Task: estimate the LDA result for triclinic ordered InSe0.25S0.75 (space group P1, #1) (remark: doubtful: it includes the strain energy of another functional's geometry).
Answer: formation energy referenced to the C2/m phases of InSe and InS 5.970 meV/atom